Computed values

## monoclinic Co8B3C (space group C2/m, no. 12)
PBEsol results
density of states within about 0.4 eV of the Fermi energy: 1.106 states/eV per atom
frequency of the highest optical mode at Γ in the computed cell: 761.1 1/cm

## monoclinic SnBi2Sb (space group C2/m, no. 12)
r2SCAN results
density of states within about 0.4 eV of the Fermi energy: 0.513 states/eV per atom

## orthorhombic TiNb2Al9 (space group Fmmm, no. 69), Zn incorporated on the Al sublattice (site 4 of 4), substitution level 1/27
HISS results
density of states within about 0.4 eV of the Fermi energy: 0.238 states/eV per atom

## tetragonal Co2AuTe4 (space group I4_1/amd, no. 141)
HSE12s results
density of states within about 0.4 eV of the Fermi energy: 0.253 states/eV per atom

## hexagonal Ti4ZnGeC2 (space group P-6m2, no. 187)
HSE06 results
density of states within about 0.4 eV of the Fermi energy: 0.332 states/eV per atom

## cubic BaSrCoWO6 (space group F-43m, no. 216), neutral O self-interstitial, 40-site supercell
LDA results
remark: not the ground state
density of states within about 0.4 eV of the Fermi energy: 0.340 states/eV per atom
spin polarization near the Fermi level: -89.89 %
net magnetic moment of the simulation cell (spin only): 12 μB
max. atomic spin moment m_s: 2.550 μB

## trigonal RuRh7Pt4 (space group P-3m1, no. 164), Al incorporated on the Pt sublattice (site 1 of 2), doped with 25% aluminum
PBEsol results
density of states within about 0.4 eV of the Fermi energy: 1.216 states/eV per atom

## SnSi5C2 (space group Pmm2)
SCAN results
density of states within about 0.4 eV of the Fermi energy: 0.257 states/eV per atom

## orthorhombic YScPd (space group Pnma, no. 62)
MS1 results
density of states within about 0.4 eV of the Fermi energy: 1.054 states/eV per atom

## MgScAu (space group P-62m)
PBEsol results
density of states within about 0.4 eV of the Fermi energy: 0.811 states/eV per atom

## orthorhombic ordered La2AsTe0.5S0.5 (space group Imma, no. 74), neutral La vacancy defect (next to 3 As, 1 S and 2 Te), 32-site supercell
LDA results
density of states within about 0.4 eV of the Fermi energy: 0.281 states/eV per atom

## monoclinic Mn2CoPtNi8 (space group P2/m, no. 10), neutral antisite Ni on the Mn sublattice, 24-site supercell
PBEsol results
density of states within about 0.4 eV of the Fermi energy: 1.399 states/eV per atom
spin polarization near the Fermi level: -25.45 %
net magnetic moment of the simulation cell (spin only): 22.62 μB
max. atomic spin moment m_s: 3.044 μB

## orthorhombic Ba2TaAs3 (space group Cmcm, no. 63), neutral Cu interstitial defect, 24-site supercell
HSE06 results
density of states within about 0.4 eV of the Fermi energy: 0.196 states/eV per atom

## triclinic Pt6Ag3AuCu4 (space group P1, no. 1)
r2SCAN results
density of states within about 0.4 eV of the Fermi energy: 0.540 states/eV per atom
ΔE_mix vs. C2/m Pt3Ag2Cu2 and C2/m Pt3Au2Cu2: -2.434 meV atom⁻¹

## Ir4In3Sn3 (space group P2/m)
HSE06 results
density of states within about 0.4 eV of the Fermi energy: 0.279 states/eV per atom

## Pd5BiAs (space group P4/mmm), neutral As-on-Bi antisite, 28-atom cell
PBEsol results
density of states within about 0.4 eV of the Fermi energy: 0.534 states/eV per atom